- GeSi$_3$(100) in Pmmn, film thickness: 9.7 Å, termination: H: HISS calculated minimum vertical band gap 1.987 eV